Simulation summary

Task: estimate the r²SCAN shifted to the HSE06 gap result for AuBaPuS<sub>3</sub> (No. 63).
Answer: index of refraction along a at a wavelength of 589 nm 2.93, refractive index n along [010] at λ = 589 nm 2.64 and refractive index n in the crystallographic c direction at λ = 589 nm 2.89